ordered KAuI0.5Cl1.5 [Cm] by PBEsol → low-frequency dielectric constant 5
Hf2SnVSe8 [P3m1] by LDA → net magnetic moment μ 0.1 μB per atom
MoCu4Al3 [P4/mmm], at the lattice parameters of MoRu4Al3 by LDA → D(E) averaged from about 0.2 eV below to about 0.2 eV above EF 0.678 states/eV per atom, spin polarization near the Fermi level 7.45 %, largest single-site spin moment (m_max) 0.175 Bohr magnetons
LiZr3 [Cmcm] by HSE06 → formation enthalpy 0.2 eV per atom
ordered Mg0.5Zn0.5S0.25Te0.75 [Pmm2] by SevenNet-0 (machine-learned potential) → volume 29 Å³ per atom
TaNbTiN3 [Amm2] by PET-OMAD-S (machine-learned potential) (remark: without LO-TO splitting) → top zone-centre optical mode 571 1/cm
ordered Al2Se2.5S0.5 [P1] by LDA (remark: doubtful: it includes the strain energy of another functional's geometry) → enthalpy of mixing ΔH_mix from the Cc end members Al2Se3 and Al2S3 4.779 meV/atom
LaNi [C2/m] by PBEsol+DMFT → largest local d moment surviving at long times in the paramagnet 0.088 Bohr magnetons, max. instantaneous d moment 1.011 Bohr magnetons, mass enhancement factor 1.154